First-principles data

transition-state theory on optB88-vdW//r²SCAN+rVV10 predicts that the reaction O-H* + SiH3(nBu) → O-SiH2(nBu)* + H2 (SiH3(nBu) = butylsilane) on methylated amorphous SiO2 (a model of SiOCH), with 2.8 Si-CH3 and 1.4 OH per nm² (1.45 nm² cell, gas at 10 Pa) (remark: r2SCAN+rVV10 missed its lab check on sticking probabilities; one patch of a glass that a learned potential made; the slab may have a lower form) has an Arrhenius activation energy Ea with the adsorbed state as initial state, T = 250 °C of 1.53 eV, a log10 of the first-order rate constant for reaction of the adsorbed species, in s⁻¹, at 250 °C of -3.0, a log kb (base 10, backward reaction, s⁻¹) at 250 °C of -12.6 and a decadic logarithm of the reaction probability per incident molecule at 250 °C of -13.5.